Calculated properties

| formula | symmetry | case | functional | remark | result |
|---|---|---|---|---|---|
| GeSi₂ | Imma, orthorhombic | at 4 gigapascals | DFT-PBEsol | - | calculated lowest direct bandgap 0.776 eV |
| NaHSe | I4mm, tetragonal | - | rev-vdW-DF2 | doubtful: two programs disagree under rev-vdW-DF2 | lowest Γ-point phonon frequency excluding acoustic modes (imaginary reported as negative) -166.2 1/cm |